Simulation summary

Task: estimate the LDA result for a (11-20)-oriented surface of CuPt-ordered InP0.5As0.5 (4.2 Å film) (remark: doubtful: it includes the strain energy of another functional's geometry).
Answer: surface energy γ 0.60 J/m^2

Q: What does PET-OMAD-S+D3(BJ) (machine-learned potential) give for a (10-10)-oriented surface of 2H-AlP (13.3 Å film)?
A: The surface energy γ is 1.17 J/m^2.

Task: estimate the SevenNet-l3i5 (machine-learned potential) result for the (0001) surface of Ta2MoCo9 [R-3m] (6.1 Å film).
Answer: surface energy γ 2.29 J/m^2

Task: estimate the LDA result for a (11-20)-oriented surface of hexagonal CdS (12.6 Å film).
Answer: surface energy γ 0.55 J/m^2

Task: estimate the r²SCAN result for a (010)-oriented surface of In3GaAlP5 [No. 44] (6.0 Å film) (remark: doubtful: it includes the strain energy of another functional's geometry).
Answer: surface energy γ 0.86 J/m^2

Q: What does PBEsol give for a (010)-oriented surface of Zr3WRu2Si3 [No. 38] (17.7 Å film)?
A: The surface energy γ is 2.74 J/m^2.

Task: estimate the PET-OMat-S (machine-learned potential) result for a (010)-oriented surface of TiVSi4 [No. 13] (16.9 Å film).
Answer: surface energy γ 1.74 J/m^2

Q: What does SevenNet-l3i5 (machine-learned potential) give for a (101)-oriented surface of FeO [No. 131] (7.4 Å film) (remark: not the ground state)?
A: The surface energy γ is 0.80 J/m^2.

Q: What does MACE-MPA-0 (machine-learned potential) give for a (010)-oriented surface of BaAg2HfO4 [No. 12] (5.1 Å film)?
A: The surface energy γ is 0.66 J/m^2.

Q: What does r²SCAN give for a (001)-oriented surface of PtGa [No. 198] (9.9 Å film) (remark: doubtful: it includes the strain energy of another functional's geometry)?
A: The surface energy γ is 1.14 J/m^2.

Q: What does PBEsol give for a (11-20)-oriented surface of WRu [No. 166] (5.5 Å film)?
A: The surface energy γ is 3.08 J/m^2.

Q: What does PBEsol give for a (11-20)-oriented surface of In5N2P3 [No. 160] (7.8 Å film)?
A: The surface energy γ is 0.54 J/m^2.

Q: What does r²SCAN give for a (100)-oriented surface of In2AlAs3 [No. 119] (4.2 Å film)?
A: The surface energy γ is 0.54 J/m^2.

Task: estimate the PBE result for a (11-20)-oriented surface of CoPd [No. 166] (8.0 Å film).
Answer: surface energy γ 1.66 J/m^2

Task: estimate the PBEsol result for a (11-20)-oriented surface of ordered AlP0.5Sb0.5 [No. 160] (4.1 Å film) (remark: doubtful: it includes the strain energy of another functional's geometry).
Answer: surface energy γ 0.56 J/m^2

Task: estimate the r²SCAN result for a (101)-oriented surface of Zr2Ni [No. 140] (8.0 Å film).
Answer: surface energy γ 1.86 J/m^2

Task: estimate the PBEsol result for a (010)-oriented surface of In2Ga2PAs3 [No. 8] (6.2 Å film).
Answer: surface energy γ 0.62 J/m^2

Task: estimate the PBEsol result for a (110)-oriented surface of Li3In [No. 225] (9.4 Å film) (remark: doubtful: it includes the strain energy of another functional's geometry).
Answer: surface energy γ 0.73 J/m^2

Q: What does LDA give for a (11-20)-oriented surface of SnC [No. 156] (5.3 Å film) (remark: doubtful: it includes the strain energy of another functional's geometry)?
A: The surface energy γ is 1.22 J/m^2.

Task: estimate the PBE result for a (101)-oriented surface of Cs2SnBr2I4 [No. 139] (20.5 Å film).
Answer: surface energy γ 0.04 J/m^2

Q: What does PBEsol give for a (110)-oriented surface of half-Heusler ZrPdSn (8.9 Å film)?
A: The surface energy γ is 1.89 J/m^2.

Task: estimate the revPBE result for a (110)-oriented surface of Li2AgSn [No. 225] (8.9 Å film) (remark: doubtful: it includes the strain energy of another functional's geometry).
Answer: surface energy γ 0.33 J/m^2

Q: What does PET-OMat-S (machine-learned potential) give for a (010)-oriented surface of PdNiSi2 [No. 26] (5.9 Å film)?
A: The surface energy γ is 1.54 J/m^2.

Task: estimate the PBE result for a (100)-oriented surface of TiGeSi [No. 15] (6.4 Å film) (remark: doubtful: it includes the strain energy of another functional's geometry).
Answer: surface energy γ 1.57 J/m^2